DFT results

According to HSE06, Pt on the Ga site in zinc-blende gallium arsenide (F-43m, no. 216) (charge 0, spin 3/2, about Td symmetry, nucleus: Pt with 4 As at 2.44 Å, part of the defect and with the most spin) (remark: transition-metal guests' couplings missed their lab check; the ground state is unsure; the orbital term is left out, and may be large) has an axial hyperfine parameter b for platinum-195 (defined by A∥ = a + 2b) of 0.00 MHz.
According to r2SCAN on HSE06 geometries, Pt on the Zr site in monoclinic zirconium dioxide (P2_1/c, no. 14) (charge +2, spin 1, about C1 symmetry, nucleus: Pt with 6 O at 1.93 to 1.98 Å, part of the defect, 1.96 Å from the atom with the most spin) (remark: transition-metal guests' couplings missed their lab check; a lower, rearranged state exists; the orbital term is left out, and may be large; in a test radical the isotropic part was over 25% off the all-electron value) has an axial hyperfine parameter b for platinum-195 (defined by A∥ = a + 2b) of -58.5 MHz.
At the HSE06 level, Pt on the Si site in 4H-silicon carbide (4H polytype, charge -2, spin 1, on the hexagonal site of Si, about C3v symmetry, nucleus: Pt with 4 C at 2.09 to 2.13 Å, part of the defect and with the most spin) (remark: transition-metal guests' couplings missed their lab check; the ground state is unsure; the orbital term is left out, and may be large) shows an axial hyperfine parameter b for platinum-195 (defined by A∥ = a + 2b) of -160 MHz.